First-principles data

r2SCAN+rVV10 gives the reaction O-[C3H9Si]* + RuCp2 → O-Ru(C5H5)* + [C3H9Si]C5H5 (RuCp2 = bis(cyclopentadienyl)ruthenium) at a full inhibitor layer of (dimethylamino)trimethylsilane (bound by SiMe3(NMe2) + H* → SiC3H9* + C2H7N; 2.8 per nm²), less one molecule per cell, on amorphous SiO2 with 4.1 OH/nm² (1.45 nm² supercell) (remark: an unconfirmed saddle; one patch of a glass that a learned potential made; the slab has a lower form) an atoms-in-molecules (AIM) charge of the reacting O atom at the transition state of -1.58 e, an atoms-in-molecules (AIM) charge of the reacting Si atom at the transition state of 2.85 e, an atoms-in-molecules (AIM) charge of the reacting Ru atom at the transition state of 0.79 e and an atoms-in-molecules (AIM) charge of the reacting C atom at the transition state of -0.37 e.